DFT results

| compound | space group | method | hole mass (harmonic mean over directions) [m_e] |
|---|---|---|---|
| Sn4S5Se3 | Pm | OFR2 | 0.664 |